Calculated properties

| compound | space group | case | functional | remark | result |
|---|---|---|---|---|---|
| Nb4N3 | I4/mmm | substitutional ruthenium impurity at the nitrogen site, most stable of the symmetry-inequivalent sites, chemical-potential limits from the pure elements or the onset of spontaneous vacancies, other compounds neglected | PBEsol on r²SCAN geometries | not checked against measurements | heat of solution of bulk ruthenium at the Nb-rich limit 4.77 eV; heat of solution of bulk ruthenium at the N-rich limit 7.48 eV |
| gas-phase reaction IrCl(PF3)2 → IrCl(PF3) + PF3 | - | - | PBE0-D3(BJ) | not checked against measurements; spin-orbit coupling is treated only roughly | DH_298 (bond dissociation enthalpy) 262.7 kJ mol⁻¹; reaction entropy at a temperature of 298 K and a pressure of 1 bar 195 J/(mol K) |
| Mg-doped wurtzite GaN with 18.8% cation substitution and compensating N vacancies on 6.25% of N sites | - | unstressed, disorder represented by a single Ga39Mg9N45 quasirandom cell | DFT-r2SCAN | the same calculation in r2SCAN+rVV10 missed its lab check | ε∞ perpendicular to c 5.67; εzz^∞ (z ∥ c) 5.77 |
| InGaZnO4 (amorphous) | - | Zn atom (bonded to 4 O; 3.94 Å from the defect) at interstitial H (charge -1; as a hydroxyl; nearest metals Zn at 2.4 Å, Ga at 2.5 Å, Ga at 2.7 Å, Zn at 2.9 Å and Zn at 2.9 Å) | LAK on r²SCAN geometries | such values missed their lab check; a learned potential made the glass; it may ionize in a larger cell; metals trap two of the electrons, and in HSE06 such forms are almost never as stable as charge +1 | electric quadrupole interaction constant C_Q(⁶⁷Zn) 20.8 MHz |
| iPrOH adsorbed on bare β-Ga2O3(010) | - | associative (non-dissociative) adsorption at 0.73 nm⁻² | r²SCAN+rVV10 | the surface is metastable, as it has a lower form | surface preparation energy (distortion to the adsorption geometry) 0.37 eV; adsorbate contribution to the deformation energy 0.20 eV; adsorbate-slab interaction energy, excluding deformation energies -2.69 eV; change in nonlocal dispersion energy on adsorption -0.32 eV |
| H-passivated Si(100)-2×1 with each dimer atom bonded to one H | - | reaction Hf(MeCp)2Me(OMe) → Hf(MeCp)2(OMe)* + Me* (opening one of the surface's Si-Si bonds; Hf(MeCp)2Me(OMe) = methoxo(methyl)bis(methylcyclopentadienyl)hafnium), 1.18 nm² supercell, gas pressure 10 Pa | transition-state theory on HSE06-D3(BJ)//r²SCAN+rVV10 | r2SCAN+rVV10 missed its lab check on sticking probabilities; from a constrained structure, not a true saddle; the product can fall back, so it assumes a further step that takes 1 s; with estimated vibrations | log10 of the site-normalised net rate (s⁻¹) at 150 °C, parallel reactions not considered -9.2; log10 of the site-normalised net rate (s⁻¹) at 250 °C, parallel reactions not considered -7.8; log10 of the site-normalised net rate (s⁻¹) at 350 °C, parallel reactions not considered -7.8; log10 of the site-normalised net rate (s⁻¹) at 450 °C, parallel reactions not considered -8.7 |
| third intermediate in the aqueous cleavage of the In-As bond of In(OH)2(H2O)-AsH2 (a cluster model of InAs) by H2SO4 | - | 3 further explicit waters, etchant at 1 mol/L, its parts already together, a path on which the metal first binds the new group; at this point: with the bond whole and a new group other than water on the metal | ωB97M-V/SMD//B3LYP-D4 | - | WBI(In–As_leaving) 0.60; IAO charge on the central In atom 1.42 e; IAO partial charge of the leaving arsenic atom 0.33 e |
| F⁻ formation from gaseous CoFCl2 by electron-induced ion-pair dissociation, leaving CoCl2⁺ | - | - | PBE0-D3(BJ)//ωB97X-D3(BJ) | not checked against measurements | thermochemical threshold at 0 K 10.02 eV |
| clean (001) surface of C54-type TiSi2 | - | reaction [C5H7O2]* + Hf(NMe2)4 → NMe2* + [C5H7O2]Hf(NMe2)3* (Hf(NMe2)4 = tetrakis(dimethylamido)hafnium) at a full inhibitor layer of acetylacetone (enol) (bound by Hacac → C5H7O2* + H*; 2.6 per nm²), A = 1.57 nm² per cell | rev-vdW-DF2//r²SCAN+rVV10 | not checked against measurements; other bonds change too; the slab has a lower form | adsorbed-product state energy with respect to the isolated reactants 0.64 eV |
| the gas-phase dissociation HfCpMe⁺ → HfMe + Cp⁺ | - | - | ωB97M-V//ωB97X-D3(BJ) | not checked against measurements | 0 K dissociation energy 6.59 eV |
| Mn at the (11-22)[1-100] symmetric tilt grain boundary in hcp Ru | - | substituting for Ru, 1.06 solute atoms per nm² | DFT-r2SCAN | - | min. Mn-Ru interatomic distance, d_min 2.62 Å; Bader partial charge on the Mn solute 0.72 e; GB expansion along the plane normal, referenced to the clean GB 0.00 Å; Mn impurity moment 3.37 μ_B |
| bare Pt(111) | - | MoCl5 adsorbed on a full inhibitor layer of acetic acid (bound by AcOH → C2H3O2* + ½ H2; 7.2 per nm²), less one molecule per cell,, 1.67 nm² cell | r²SCAN+rVV10 | not checked against measurements; the adsorbed precursor is ionized, so this holds only at about one per cell | adsorption energy for molecular (undissociated) adsorption, negative if favourable -1.64 eV |